DFT results

At the PET-MAD-S 1.6 (machine-learned potential) level, InCuGaF6 (space group P312, no. 149) shows a formation energy per atom of -2.26 eV/atom.
According to MACE-MPA-0 (machine-learned potential), CrNi6P (space group P4/mmm) has a C44 of 100.2 GPa, an isotropic Poisson ratio (VRH) of 0.322, a v_L (polycrystal) of 6.164 km s⁻¹, a polycrystalline transverse sound velocity of 3.162 km s⁻¹ and a Debye temperature Θ_D from the average sound velocity of 474.4 K.
According to PET-MAD-S 1.6 (machine-learned potential), In3S4 (space group Fd-3m, no. 227) (uniaxial strain ∥ [001]: +1%, transverse dimensions constant) has an elastic strain energy of 0.578 meV per atom and a σ_uniaxial (tensile > 0) of 0.763 GPa.
At the DFT-HSE06 level, Ba2MgS2Br2 (space group I4/mmm, no. 139) shows a formation energy per atom of -2.16 eV/atom.
At the DFT-PBEsol level, Al2BN2As (space group P3m1) (on the lattice of Al2BN2P) shows a near-Fermi-level density of states (DOS, window half-width ≈ 0.4 eV) of 0.206 states/eV per atom.
At the DFT-r2SCAN level, Co4Pt3Ni3 (space group P3m1, no. 156) shows an average volume per atom of 12.5 Å³/atom.
At the DFT-r2SCAN level, Fe5Ni3 (space group Cmmm, no. 65) shows a formation energy per atom of -0.04 eV/atom.
At the DFT-r2SCAN level, CsOsF6 (space group R-3m, no. 166) (remark: doubtful: two programs disagree under PBEsol) shows an isotropic Poisson ratio (VRH) of 0.352.
At the rev-vdW-DF2 level, anorpiment (As2S3) (at p = 1 GPa) shows an electron effective mass m* of 0.55 mₑ.
According to PET-OMAD-S (machine-learned potential), In4BN2As3 (space group R3m, no. 160) has a formation energy per atom of 0.09 eV/atom.
At the rev-vdW-DF2 level, Ge2Si3C7 (space group Amm2, no. 38) shows an average volume per atom of 13.4 Å³/atom.
According to SevenNet-l3i5 (machine-learned potential), PdNi2In (space group I-4m2, no. 119) (remark: without LO-TO splitting) has a highest Γ-point phonon frequency of 209 1/cm.